Computed values

tetragonal CaIrGe3(001) slab [I4mm, No. 107], outermost layer Ca, subsurface Ge and, on the other side, outermost layer Ir, subsurface 2 Ge
functional: DFT (r2SCAN)
averaged surface energy E_surf: 1.38 J m⁻²
mean direction-averaged surface stress (tensile positive): 0.9 N/m